First-principles data

Compound	System	Theory	Remark	Result
RuCp2 adsorbed on Ru(10-15) precovered with 8.9 CO per nm²	1.69 nm² cell	r2SCAN+rVV10//rev-vdW-DF2	the same calculation in rev-vdW-DF2 missed its lab check on clean surfaces; an adsorbate's ring lies on the surface, and has nearly left its metal	E_ad (negative = bound) -2.33 eV
Rh(EtCp)(chd) adsorbed on Rh(111) precovered with 5.7 NH per nm²	1.57 nm² cell, chd: 1,3-cyclohexadiene	rev-vdW-DF2	this method missed its lab check on clean surfaces	E_ad (negative = bound) -0.99 eV
chd adsorbed on Mo(110) precovered with 2.3 (EtCp) per nm²	1.75 nm² cell, chd: 1,3-cyclohexadiene	r2SCAN+rVV10//rev-vdW-DF2	the same calculation in rev-vdW-DF2 missed its lab check on clean surfaces	E_ad (negative = bound) -1.48 eV
Si2H6 on Si-terminated tetragonal MoSi2(112) with 5.6 preadsorbed I atoms per nm²	surface cell area 1.24 nm²	optB88-vdW//rev-vdW-DF2	the same calculation in rev-vdW-DF2 missed its lab check on clean surfaces; the surface itself rearranges; the search may have missed a lower arrangement of the layer	E_ad (negative = bound) -0.46 eV; weakening of adsorption relative to the clean surface (positive if weaker) 0.00 eV
OH adsorbed on Si(111), with one F on each top Si atom	coverage 0.87 per nm², intact	HSE06-D3//r2SCAN+rVV10	not checked against measurements; an idealized termination; a bond of the surface opens	energy of adsorption, negative when adsorption is favorable -2.39 eV
SiH3Cl on Si-terminated tetragonal WSi2(112) with 12.1 preadsorbed F atoms per nm²	surface cell area 1.24 nm²	r2SCAN+rVV10//rev-vdW-DF2	the same calculation in rev-vdW-DF2 missed its lab check on clean surfaces; the surface itself rearranges; an adsorbed state may be short-lived; the layer has a lower arrangement that the search missed; the search may have missed a lower arrangement of the layer; may include a further rebuilding of the surface	E_ad (negative = bound) -0.36 eV; weakening of adsorption relative to the clean surface (positive if weaker) -0.02 eV
AlCl3 on Al-terminated Al3Ta(110) with a preadsorbed CH3O density of 8.6 × 10¹⁴ cm⁻²	surface cell area 1.4 nm²	rev-vdW-DF2	this method missed its lab check on clean surfaces; the surface itself rearranges; the layer rearranges into a lower form than its reference; it may split as it lands	E_ad (negative = bound) -0.52 eV
Ir(hfac)(CO)2 adsorbed on Ir(111) precovered with 4.3 C2H5 per nm²	1.61 nm² cell, hfac: hexafluoroacetylacetonate	RPBE//rev-vdW-DF2	the same calculation in rev-vdW-DF2 missed its lab check on clean surfaces	E_ad (negative = bound) 1.36 eV; weakening of adsorption relative to the clean surface (positive if weaker) 1.43 eV
SiH2I2 adsorbed on Ni-terminated δ-Ni2Si(100) (axes b < a < c) precovered with 2.9 CH2CHCH2 per nm²	1.05 nm² cell	rev-vdW-DF2	this method missed its lab check on clean surfaces; the layer rearranges into a higher form than its reference, and a lower one may exist; it may split as it lands	E_ad (negative = bound) -1.41 eV
CH3F adsorbed on bare monoclinic ZrO2(-111)	coverage 0.75 per nm², intact	RPBE-D3//r2SCAN+rVV10	not checked against measurements	energy of adsorption, negative when adsorption is favorable -0.48 eV
aniline adsorbed on GaN(0001), with three Cl for every four top Ga atoms	coverage 0.95 per nm², intact	r2SCAN+rVV10	not checked against measurements; the slab has an unscreened polarization field; a bond of the surface opens	energy of adsorption, negative when adsorption is favorable -0.69 eV
Si3H8_ad on the NiSi(111) facet terminated by both Ni and Si and already bearing PF3 at a surface density of 2.6 nm⁻²	surface cell area 1.16 nm²	rev-vdW-DF2	this method missed its lab check on clean surfaces; an adsorbed state may be short-lived	E_ad (negative = bound) -0.49 eV; weakening of adsorption relative to the clean surface (positive if weaker) 0.11 eV
SiCl2 adsorbed on Si-terminated Mo3Si(110) precovered with 11.8 O per nm²	1.35 nm² cell	rev-vdW-DF2	this method missed its lab check on clean surfaces; the surface itself rearranges; the layer rearranges into a higher form than its reference, and a lower one may exist; the layer has a lower arrangement that the search missed	E_ad (negative = bound) -1.81 eV; weakening of adsorption relative to the clean surface (positive if weaker) 0.57 eV
Ta(NtBu)(NEt2)3 adsorbed on hydroxylated rutile SnO2(110), with 4.7 terminal OH and 4.7 bridging OH per nm²	associative (non-dissociative) adsorption at 0.58 nm⁻²	RPBE-D3//r2SCAN+rVV10	not checked against measurements; the gap nearly closes, so it's sensitive to the cell and method; depends on the slab's thickness; at best metastable, as a reacted form is lower in r2SCAN+rVV10	energy of adsorption, negative when adsorption is favorable -1.09 eV
HBr on clean amorphous Al2O3	associative (non-dissociative) adsorption at 0.90 nm⁻²	r2SCAN+rVV10	not checked against measurements; one small patch, and a learned potential made the glass; at best metastable, as a reacted form is lower in r2SCAN+rVV10	energy of adsorption, negative when adsorption is favorable -0.59 eV
WF6 adsorbed on the clean RuO2(110) surface	associative (non-dissociative) adsorption at 0.85 nm⁻²	rev-vdW-DF2	the same calculation in r2SCAN+rVV10 missed its lab check; partly dissociated, with a bond stretched by over 18%	energy of adsorption, negative when adsorption is favorable -1.17 eV
Hf(OEt)4 adsorbed on hydroxylated anatase TiO2(001), with 4.7 terminal OH per nm²	associative (non-dissociative) adsorption at 0.39 nm⁻²	ωB97M-V//r2SCAN+rVV10	not checked against measurements; the real surface's reconstruction is left out; counts from the monomer, though the vapour can be largely dimers	energy of adsorption, negative when adsorption is favorable -3.12 eV
Al(CH3CH(CH2)CH3)3 adsorbed on Al-terminated θ-CuAl2(001) precovered with 7.1 Cl per nm²	surface cell area 1.83 nm²	optB88-vdW//rev-vdW-DF2	the same calculation in rev-vdW-DF2 missed its lab check on clean surfaces; the surface itself rearranges; it may split as it lands	E_ad (negative = bound) -1.51 eV
Mo(CO)6/aminated m-HfO2(001) (3.8 μ-NH2 and 3.8 μ-OH per nm²)	associative (non-dissociative) adsorption at 0.95 nm⁻²	ωB97M-V//r2SCAN+rVV10	not checked against measurements; the surface is metastable, as it has a lower form	energy of adsorption, negative when adsorption is favorable -0.70 eV
hexafluoroacetylacetone (enol) adsorbed on bare β-Si3N4(0001)	associative (non-dissociative) adsorption at 0.67 nm⁻²	ωB97M-V//r2SCAN+rVV10	not checked against measurements; the surface is metastable, as it has a lower form; at best metastable, as a reacted form is lower in r2SCAN+rVV10	energy of adsorption, negative when adsorption is favorable -6.35 eV
CH2CHCCH adsorbed on the Si/Ti-terminated Ti5Si3(0001) surface	-	r2SCAN+rVV10//rev-vdW-DF2	the same calculation in rev-vdW-DF2 missed its lab check; run without spin, with rev-vdW-DF2's change with spin added; the program warned about an electronic state	E_ad (negative = bound) -4.95 eV; formation energy referenced to gas-phase CH4 and H2 2.68 eV
Al(CH3)2Cl on Al/Ni-terminated NiAl(110) in the presence of preadsorbed chlorine (7.5 × 10¹⁴ atoms/cm²)	surface cell area 0.94 nm²	r2SCAN+rVV10//rev-vdW-DF2	the same calculation in rev-vdW-DF2 missed its lab check on clean surfaces; the layer rearranges into a higher form than its reference, and a lower one may exist; an adsorbed state may be short-lived	E_ad (negative = bound) -0.36 eV; weakening of adsorption relative to the clean surface (positive if weaker) 0.92 eV
RhCl(CO)2 on Al/Rh-terminated RhAl(110) in the presence of preadsorbed chlorine (5.9 × 10¹⁴ atoms/cm²)	surface cell area 1.01 nm²	r2SCAN+rVV10//rev-vdW-DF2	the same calculation in rev-vdW-DF2 missed its lab check on clean surfaces; an adsorbed state may be short-lived	E_ad (negative = bound) -2.27 eV
CoCp2 adsorbed on bare bixbyite Y2O3(111)	associative (non-dissociative) adsorption at 0.52 nm⁻²	rev-vdW-DF2//r2SCAN+rVV10	not checked against measurements; partly dissociated, with a bond stretched by over 18%	energy of adsorption, negative when adsorption is favorable -0.91 eV
Si2Cl6 adsorbed on Si-terminated IrSi(011) (axes b < a < c) precovered with 2.5 CH2CHCH2 per nm²	surface cell area 1.57 nm²	rev-vdW-DF2	this method missed its lab check on clean surfaces	E_ad (negative = bound) -0.52 eV; weakening of adsorption relative to the clean surface (positive if weaker) 0.04 eV
TiCl4 on Al-terminated Al3Ti(110) with a preadsorbed C2H5 density of 5.7 × 10¹⁴ cm⁻²	surface cell area 1.4 nm²	RPBE//rev-vdW-DF2	the same calculation in rev-vdW-DF2 missed its lab check on clean surfaces	E_ad (negative = bound) 0.27 eV
RuO4 adsorbed on bare hexagonal La2O3(0001)	associative (non-dissociative) adsorption at 0.83 nm⁻²	HSE06-D3//r2SCAN+rVV10	not checked against measurements	energy of adsorption, negative when adsorption is favorable -1.15 eV